ZnCl2 (bulk) in Pna21, etch reaction ZnCl2(s) + Htfac(g) → ZnCl(tfac)(g) + HCl(g) (tfac = trifluoroacetylacetonate) by RPBE//r2SCAN+rVV10 (remark: only r2SCAN+rVV10 has a lab check's verdict) -> overall reaction energy per removed atom 0.81 eV
fluorinated (-111)-oriented slab of monoclinic ZrO2 with 18.0 × 10¹⁴ fluorine atoms per cm², reaction Zr* + 4 F* + 2 HBr(g) → Zr vacancy + ZrF2Br2(g) + 2 HF(g) at a top Zr atom (originally bonded to 6 F; already out on the surface, 6.4 Å from its lattice site), reconstructed surface, 1.33 nm² cell by RPBE//r2SCAN+rVV10 (remark: r2SCAN+rVV10 missed its lab check on which materials etch; the surface has many rebuilt forms, and lower ones may exist; the surface is metastable, as it has a lower form) -> overall reaction energy per removed atom 1.37 eV
CoO (bulk) in Fm-3m, etch reaction CoO(s) + 2 HCl(g) + CO(g) → CoCl2(CO)(g) + H2O(g) by HSE06-D3(BJ)//r2SCAN+rVV10 (remark: only r2SCAN+rVV10 has a lab check's verdict; another spin state is close in energy) -> overall reaction energy per removed atom 0.50 eV
NiF2(110), reaction Ni* + 2 F* + 2 PMe3(g) → Ni vacancy + NiF2(PMe3)2(g) at a top Ni atom (originally bonded to 5 F), 1.20 nm² cell by RPBE//r2SCAN+rVV10 (remark: not checked against measurements) -> overall reaction energy per removed atom 0.33 eV
fivefold site on the (01-12) surface of GaF3, reaction Ga* + 3 F* + Htfac(g) → Ga vacancy + GaF2(tfac)(g) + HF(g) (tfac = trifluoroacetylacetonate) at a top Ga atom (originally bonded to 5 F), 2.01 nm² surface cell by RPBE//r2SCAN+rVV10 (remark: r2SCAN+rVV10 missed its lab check on which materials etch) -> overall reaction energy per removed atom 1.71 eV
ZrF4 (bulk) in C2/c, etch reaction ZrF4(s) + 4 iPrOH(g) → Zr(OiPr)4(g) + 4 HF(g) by rev-vdW-DF2//r2SCAN+rVV10 (remark: only r2SCAN+rVV10 has a lab check's verdict) -> overall reaction energy per removed atom 3.60 eV
CuCl2(001) slab, reaction Cu* + 2 Cl* + 2 PF3(g) → Cu vacancy + CuCl2(PF3)2(g) at a top Cu atom (originally bonded to 4 Cl), 1.67 nm² surface cell by r2SCAN+rVV10 (remark: not checked against measurements; a lower magnetic state may exist) -> overall reaction energy per removed atom 2.15 eV
HfF4 (bulk) in C2/c, etch reaction HfF4(s) + 4 H2O(g) → Hf(OH)4(g) + 4 HF(g) by HSE06-D3(BJ)//r2SCAN+rVV10 (remark: only r2SCAN+rVV10 has a lab check's verdict) -> overall reaction energy per removed atom 4.50 eV
MnCl2(10-14), reaction Mn* + 2 Cl* + 2 CF3COOH(g) → Mn vacancy + Mn(CF3COO)2(g) + 2 HCl(g) at a top Mn atom (originally bonded to 5 Cl), 1.58 nm² cell by HSE06-D3(BJ)//r2SCAN+rVV10 (remark: r2SCAN+rVV10 missed its lab check on which materials etch) -> overall reaction energy per removed atom 3.40 eV
fluorinated α-phase Al2O3(0001) with 15.3 F per square nanometre, reaction Al* + 3 F* + 2 PEt3(g) → Al vacancy + AlF3(PEt3)2(g) at a top Al atom (originally bonded to 3 O and 3 F), 1.37 nm² surface cell by RPBE//r2SCAN+rVV10 (remark: not checked against measurements) -> overall reaction energy per removed atom 0.90 eV
YF3(010) with one added YF3 unit, reaction Y* + 3 F* + Al(CH3)3(g) → YF2(CH3)(g) + AlF(CH3)2(g) at the added Y atom (originally bonded to 6 F), 1.66 nm² cell by r2SCAN+rVV10 (remark: this method missed its lab check on which materials etch) -> overall reaction energy per removed atom 4.05 eV
surface-fluorinated bixbyite Y2O3(111) (F coverage: 3.1 atoms/nm²), reaction Y* + 3 F* + CH3OH(g) → Y vacancy + YF2(OCH3)(g) + HF(g) at a top Y atom (originally bonded to 3 O and 3 F), 1.94 nm² surface cell by HSE06-D3(BJ)//r2SCAN+rVV10 (remark: r2SCAN+rVV10 missed its lab check on which materials etch) -> overall reaction energy per removed atom 9.06 eV
bulk AlF3 in R-3c, etch reaction AlF3(s) + PEt3(g) → AlF3(PEt3)(g) by HSE06-D3(BJ)//r2SCAN+rVV10 (remark: only r2SCAN+rVV10 has a lab check's verdict) -> overall reaction energy per removed atom 1.36 eV
CuCl(110) slab, reaction Cu* + Cl* + N2H4(g) → Cu vacancy + CuCl(N2H4)(g) at a top Cu atom (originally bonded to 3 Cl), 1.60 nm² surface cell by RPBE//r2SCAN+rVV10 (remark: not checked against measurements; the whole slab distorted, so it may not be the real surface) -> overall reaction energy per removed atom -0.01 eV
Fe(110) carrying one adatom, reaction Fe* + 2 HCl(g) + PMe3(g) → FeCl2(PMe3)(g) + H2(g) at the added Fe atom (originally bonded to 4 Fe), 1.44 nm² surface cell by RPBE//r2SCAN+rVV10 (remark: not checked against measurements) -> overall reaction energy per removed atom -1.31 eV
bulk ZnF2 in P42/mnm, etch reaction ZnF2(s) + 2 NMe3(g) → ZnF2(NMe3)2(g) by RPBE//r2SCAN+rVV10 (remark: only r2SCAN+rVV10 has a lab check's verdict) -> overall reaction energy per removed atom 0.23 eV